We ran r2SCAN meta-GGA on CoOsP [Pnma] and found that its magnetization M is 0.52 μB/atom.